Ru(dmbd)(CO)3 adsorbed on Ru(0001) precovered with 3.8 CO per nm², 1.59 nm² cell, dmbd: 2,3-dimethylbutadiene
functional: rev-vdW-DF2
remark: this method missed its lab check on clean surfaces; a ligand is bound by another atom than usual; an adsorbed state may be short-lived
binding energy to the surface (negative if bound): -3.88 eV

HfO2/SiO2/strained-Si0.5Ge0.5(001) stack (Si in-plane lattice parameter), Si atom (bonded to 4 Si at 2.35 to 2.37 Å; 2.8 Å from the defect's centre; 7.4 Å into the Si0.5Ge0.5 from the Si0.5Ge0.5/SiO2 interface at the channel's upper face) at interstitial H (charge -1; 7.2 Å into the Si0.5Ge0.5 from the Si0.5Ge0.5/SiO2 interface at the channel's upper face) in a stack
functional: r²SCAN ΔSCF on HSE06 geometries
remark: atoms' shifts narrowly missed their lab check; one small model of the interface; the alloy is an ordered stand-in; the frozen core made Si's shifts 12% too large in test molecules
Si 2p core-level shift relative to the mean binding energy inside defect-free Si0.5Ge0.5: -0.29 eV

a-In–Ga–Zn–O with cation ratio In:Ga:Zn = 1:4:1, O atom (bonded to 2 In and 2 Ga; 2.99 Å from the defect) at an O vacancy holding one H (charge -1; as H on metal; the missing O was bonded to 2 Ga and 1 Zn; nearest metals Ga at 1.5 Å, Ga at 1.5 Å, Zn at 2.1 Å, Zn at 3.5 Å and Zn at 3.6 Å)
functional: r²SCAN
remark: not checked against measurements; a learned potential made the glass; metals trap two of the electrons, and in HSE06 such forms are almost never as stable as charge +1; without the cell's charged background, about 0.2 eV higher per unit of positive charge; with the core hole its sign may differ
initial-state ΔBE(O 1s) vs. the O mean in the defect-free film: 0.30 eV
ΔEB(O 1s, initial state) with respect to the same site in the defect-free cell: -0.34 eV

H interstitial near the amorphous Al2O3/bixbyite In2O3(001) interface, 0.9 Å into the bixbyite In2O3 from interface 1, bonded to 1 O at charge +1, bonded to 1 Al + 1 In at charge -1
functional: HISS
remark: one site in one model; shallow levels aren't counted; includes a wider rearrangement of the stack; its depth differs with its charge
energetically favored defect charge across the full bandgap of bixbyite In2O3: 1 e

Ta-substituted cubic SrTiO3 (Pm-3m) ([Ta] = 1.0×10²¹ cm⁻³, 6.25% of Ti sites), periodic neutral impurities, r2SCAN lattice of the undoped host, spin-orbit coupling neglected
functional: LAK on r²SCAN geometries
remark: not checked against measurements; forms that distort the whole host were lower
relative band velocity at EF (doped/undoped, with the dopant-array band-folding correction): 1.01
Bloch spectral weight of the unfolded band at the Fermi level EF: 99 %
Ta character of the band at the Fermi surface: 2.6 %
projected weight of the undoped band on the atom to be replaced, at the Fermi surface: 6.1 %

amorphous In-Ga-Zn oxide (In:Ga:Zn = 4:1:1), O atom (bonded to 4 In; 3.94 Å from the defect) at an O vacancy holding two H (charge 0; as two H on metals; the missing O was bonded to 4 In; nearest metals In at 2.1 Å, In at 2.2 Å, In at 2.3 Å, In at 2.4 Å and Ga at 3.2 Å)
functional: r²SCAN
remark: not checked against measurements; a learned potential made the glass; with the core hole its sign may differ
initial-state ΔBE(O 1s) vs. the O mean in the defect-free film: 0.51 eV
ΔEB(O 1s, initial state) with respect to the same site in the defect-free cell: 0.10 eV

individual Al ad-atom on Al(111) whose topmost layer has one in four atoms replaced by Cr
functional: GGA-PBEsol
remark: not checked against measurements; the added element's arrangement is assumed
hopping diffusion barrier E_hop along the lowest-barrier direction: 0.288 eV
adatom–surface atom exchange barrier, Eex: 0.226 eV

Ir(111) + 1/4 ML O (fcc hollows, 2×2), band of the twist of CH2 bonded to C and Ir (mixed with the twist of CH2 bonded to two C; wag of CH2 bonded to C and Ir; one mode per cell) at the reacting site after the step Ru(EtCp)2 → C14H17Ru* + H* (Ru(EtCp)2 dissociates at a C-H bond of an ethyl's CH3), in-plane cell area of 1.0 nm²
functional: rev-vdW-DF2
remark: such values missed their lab check in r2SCAN+rVV10; the product may have lower forms
vibrational frequency in the harmonic approximation: 1069 1/cm

reaction Al(N(CH3)2)2(dmap)* → Al(N(CH3)2)(dmap)* + N(CH3)2* on Al-terminated NiAl(100), dmap: 1-dimethylamino-2-propoxide
functional: r²SCAN+rVV10//rev-vdW-DF2
remark: the same calculation in rev-vdW-DF2 missed its lab check
activation energy from the adsorbed reactant: 0.69 eV
Ea,app (from the gas-phase reactant): -2.86 eV

hydroxylated monoclinic HfO2(-111) with terminal and bridging OH densities of 2.3 and 2.3 nm⁻² respectively, band of the Al-O stretch of OH bonded to Al and Hf (mixed with the bend of OH bonded to Al and Hf; one mode per cell) at the reacting site after the step O-H* + AlMe3 → O-AlMe2* + CH4, in-plane cell area of 1.3 nm²
functional: rev-vdW-DF2
remark: not checked against measurements; the product may have lower forms
out-of-plane IR intensity per cell: 19 km/mol

titanium monocarbide in Fm-3m, lithium impurity atoms dissolved, Δμi ≤ 0 and vacancy E_f ≥ 0 as the only bounds on the rich limits, no limits from other compounds
functional: PBEsol on r²SCAN geometries
remark: not checked against measurements
equilibrium activation energy for diffusion by the interstitial mechanism, relative to its most stable site (Ti-rich limit): 1.55 eV
equilibrium activation energy for diffusion by the interstitial mechanism, relative to its most stable site (C-rich limit): 1.55 eV

3C-silicon carbide, fluorine dopant on a carbon site, charge state +2, 1 unpaired electron, free-carrier scattering neglected, defect concentration 1 × 10²⁰ cm⁻³
functional: HSE06 (partly with r²SCAN force constants) + T-matrix and Boltzmann transport
remark: the same calculation in r2SCAN missed its lab check on dopants that give free carriers; the defect's scattering is probably a little low; leaves out scattering by the defect's spin or reorientation; may not be converged in the phonon mesh; from a small supercell, whose images affect the defect strongly; rough, as an atom is too loosely held to be harmonic
drop in κ_lat at T = 300 K: 66 %
additional thermal resistivity at 300 K: 3.6 m K/kW